- ordered Al<sub>0.5</sub>Ga<sub>0.5</sub>As [Cm], (010)-oriented surface, 4.0 Å slab: AM05 (remark: doubtful: it includes the strain energy of another functional's geometry) surface energy σ 0.56 J/m2
- TiSiC2 [R3m], B substituting for C (next to 1 Si and 3 Ti), 1 in 14: r2SCAN largest on-site spin moment 0.258 μ_B
- HfO<sub>2</sub> [P4<sub>2</sub>/nmc], (100)-oriented surface, 9.0 Å slab: PBE slab thickness d between the centres of the outermost atoms 7.367 Å
- NaBaP [P-62m]: HSE06@PBE theoretical VBM–CBM gap 1.56 eV
- ordered Ga<sub>0.5</sub>Al<sub>0.5</sub>P [P3m1], Hg<sub>Al</sub>, 1 out of 9: r2SCAN (remark: doubtful: it includes the strain energy of another functional's geometry) substitution energy 2.82 eV
- LiSbSe<sub>2</sub> [P2<sub>1</sub>/m], (010)-oriented surface, 8.6 Å slab: PBE surface energy σ 0.13 J/m2
- AlCu2InO4 [P-3m1], (11-20) surface, 4.7 Å film: r2SCAN ionization energy 4.49 eV
- Cd<sub>3</sub>Hg<sub>2</sub>S<sub>4</sub>Se [Cm], Cu<sub>i</sub>[0], 30-atom cell, μ<sub>i</sub> = μ<sub>i</sub>(pure element): PBE (remark: doubtful) E<sub>f</sub> 1.03 eV
- ordered W<sub>0.5</sub>Mo<sub>0.5</sub>O<sub>3</sub> [Pmn2<sub>1</sub>], freestanding sheet, 1-layer-thick film: HSE06@PBE (remark: doubtful) electron affinity 6.43 eV
- CdCoF<sub>4</sub> [Cmmm]: PBEsol length of lattice vector a 6.927 Å, unit-cell edge length b 6.947 Å, c 3.318 Å, density ρ 5.146 g/cm³, ⟨d<sub>NN</sub>⟩ 2.051 Å, minimum distance between any two atoms 1.976 Å
- TiSiGe [P2/c], (001) surface, 9.0 Å film: PBE (remark: doubtful: it includes the strain energy of another functional's geometry) surface energy σ 1.62 J/m2
- AgInS<sub>2</sub> [Pna2<sub>1</sub>], (110)-oriented surface, 10.6 Å slab: LDA electron affinity 5.30 eV
- ordered Sn<sub>0.5</sub>Ge<sub>0.5</sub>Se, freestanding sheet: r2SCAN (remark: doubtful) ionization energy 4.24 eV
- Na4BaS2I2 [P4/mmm]: SCAN (remark: doubtful: it includes the strain energy of another functional's geometry) formation energy per atom -1.54 eV per atom
- Ta<sub>2</sub>NbVTeSe<sub>7</sub>, freestanding sheet: HSE06 (remark: doubtful: this k-mesh is coarse for a metal) E<sub>vac</sub> − E<sub>F</sub> 4.93 eV
- diamond-cubic Ge [Fd-3m], (001)-oriented surface, 10.1-Å-thick slab passivated with hydrogen: LDA theoretical VBM–CBM gap 0.73 eV
- BaSbBr [Fdd2], (010)-oriented surface, 12.8 Å slab: PBEsol ⟨d<sub>NN</sub>⟩ 2.991 Å, slab thickness d between the centres of the outermost atoms 10.00 Å, minimum distance between any two atoms 2.738 Å
- ZrPtSi [F-43m], Li<sub>i</sub>[0], 24-atom host supercell: PBE theoretical largest energy gap near the Fermi level 1.420 eV, theoretical E<sub>LUMO</sub> − E<sub>HOMO</sub> 0.000 eV
- In<sub>9</sub>Al<sub>2</sub>GaTe<sub>3</sub>Se<sub>9</sub> [P31m]: r2SCAN+D3(BJ)-ATM+SOC (remark: doubtful: it includes the strain energy of another functional's geometry) mixing energy relative to In<sub>3</sub>GaTeSe<sub>3</sub> and In<sub>3</sub>AlTeSe<sub>3</sub> in the P3m1 structure -0.604 meV per atom
- HfVSe<sub>4</sub> [C2/m]: PBE+D3(BJ) theoretical VBM–CBM gap 0.00 eV
- 3C-SiC [F-43m], (110) surface, 9.2 Å film, hydrogen-capped: optB88-vdW theoretical direct band gap 2.199 eV; vs lab value: bulk SiC (3C, F-43m): smallest direct gap 6.0 eV (298 K)
- RuSeTe [Pmn2<sub>1</sub>], (100)-oriented surface, 7.9 Å slab: HSE06 (remark: doubtful: the step to a band edge, which was taken from another method's bands, may not hold here) theoretical direct band gap 0.670 eV
- ZrTi<sub>3</sub>S<sub>4</sub>O<sub>4</sub> [Cm]: PBEsol formation energy per atom -2.16 eV per atom
- ordered Cd<sub>0.5</sub>Zn<sub>0.5</sub>Se [P3m1]: PBE volume 26.6 Å³/atom